Calculated properties

formula; case; theory; remark; smallest bond length d(Hf–O) [Å]; longest Hf–O bond length [Å]; d(Hf–Cl_ads) [Å]
hydroxylated m-HfO2(-111) with terminal and bridging OH coverages of 2.3 and 2.3 nm⁻²; "surface Hf atom (bonded to 6 O, and to Cl of the adsorbate; 1.8 Å below the adsorbate-free surface's top heavy atom; one of 3 alike) beside reacted HfCl4 (split into Cl3Hf (on Hf and O) and Cl (on Hf)), adsorbate coverage of 0.76 per nm²"; r2SCAN+rVV10; other products may be lower; 2.01; 2.30; 2.79